We ran RPBE//rev-vdW-DF2 on Ir(CH₂CHCH₂)₃ adsorbed on CH₂CHCH₂-precovered Ir(211) with 2.2 CH₂CHCH₂ per nm² (slab area 1.82 × 10⁻¹⁴ cm² per cell) (remark: the same calculation in rev-vdW-DF2 missed its lab check on clean surfaces) and found that its adsorption energy (negative if bound) is 1.09 eV and its change in adsorption energy from the clean surface (positive if weaker) is 3.95 eV.

When AlCl₃ on the CO-modified RuAl(100) slab (aluminum termination, initial CO surface density 11.2 per nm²) (slab area 1.07 × 10⁻¹⁴ cm² per cell) is calculated with rev-vdW-DF2 (remark: this method missed its lab check on clean surfaces; it may split as it lands), the adsorption energy (negative if bound) is -0.29 eV.

We ran RPBE-D3//r²SCAN+rVV10 on pyridine adsorbed on β-Si3N4(0001) with 6.0 Cl and 6.0 NH per nm² (coverage 0.67 × 10¹⁴ cm⁻², molecular state) (remark: not checked against measurements) and found that its adsorption energy (negative if bound) is -0.33 eV.

We ran RPBE-D3//r²SCAN+rVV10 on atomic N adsorbed on AlN(0001), with OH on three in four of the top Al atoms and H₂O on the rest (θ = 1.00 nm⁻²) (remark: not checked against measurements; the slab has an unscreened polarization field; the surface is metastable, as it has a lower form; at best metastable, as a reacted form is lower in r2SCAN+rVV10) and found that its adsorption energy (negative if bound) is -0.08 eV and its adsorption energy (against half a free N2 molecule) is 4.98 eV.

When CHCOH/Rh(100) is calculated with rev-vdW-DF2 (remark: this method missed its lab check), the adsorption energy (negative if bound) is -4.00 eV and the formation energy (against CH4(g), H2O(g) and H2(g)) is 1.50 eV.

We ran r²SCAN+rVV10 on WCl₅ on GaN(0001) terminated by a 3:1 mix of OH and H₂O on the top Ga atoms (coverage 0.95 × 10¹⁴ cm⁻², molecular state) (remark: not checked against measurements; the slab has an unscreened polarization field; the surface is metastable, as it has a lower form; at best metastable, as a reacted form is lower in r2SCAN+rVV10; a bond of the surface opens) and found that its adsorption energy (negative if bound) is -2.11 eV.

We ran r²SCAN+rVV10//rev-vdW-DF2 on MoO₂F₂ on the (110) surface of molybdenum precovered with 23.2 boron atoms per nm² (slab area 1.12 × 10⁻¹⁴ cm² per cell) (remark: the same calculation in rev-vdW-DF2 missed its lab check on clean surfaces) and found that its adsorption energy (negative if bound) is -1.98 eV.